Computed values

## ScCoGe (P-62m, hexagonal), double counting: fixed, kelvin: 600
PBEsol+DMFT at 600 K with a fixed double counting results
spectral weight on magnetic ions normalised to the total at the poorer edge of the DMFT energy gap, assigned 0 if there is no gap or a broad band sets it: 0.00 %

## Ta3Mn2GaN (Fd-3m, cubic), double counting: fixed, bands: r2scan, kelvin: 600
r²SCAN+DMFT at 600 K with a fixed double counting results
spectral weight on magnetic ions normalised to the total at the poorer edge of the DMFT energy gap, assigned 0 if there is no gap or a broad band sets it: 0.00 %

## LaFeSi2 (Cmcm), double counting: fixed, bands: r2scan, kelvin: 600
r²SCAN+DMFT at 600 K with a fixed double counting results
spectral weight on magnetic ions normalised to the total at the poorer edge of the DMFT energy gap, assigned 0 if there is no gap or a broad band sets it: 0.00 %

## NbSnSb (Fmmm, orthorhombic)
PBEsol+DMFT at 600 K with a fixed double counting results
spectral weight on magnetic ions normalised to the total at the poorer edge of the DMFT energy gap, assigned 0 if there is no gap or a broad band sets it: 0.00 %